Calculated properties

monoclinic CdMnS2 (space group #8) by PET-OMat-S+D3(BJ) (machine-learned potential) -> lowest zone-center optical phonon frequency (negative if imaginary) 43.16 cm⁻¹
cubic CaSO4 (calcium sulfate) (space group #216), +2% uniaxial strain along [111] by PBE -> lowest zone-center optical phonon frequency (negative if imaginary) -30.01 cm⁻¹, direction-averaged optical dielectric constant 1.833, orientationally averaged refractive index in the long-wavelength limit 1.354, birefringence (n_e − n_o) 0.003; vs expt.: unstrained CaSO4 (anhydrite): refractive index 1.57 (at 589 nm, birefringent, single value); unstrained CaSO4 (anhydrite, Cmcm): electronic permittivity 2.5 (polycrystal, at optical frequencies), size of the birefringence 0.044 (at 589 nm, gamma minus alpha)